1. monoclinic InAlGa₂Se₆ (Cm): r2SCAN+D3(BJ) mixing energy relative to GaAlSe₃ and GaInSe₃ in the Cmc21 structure 5.755 meV per atom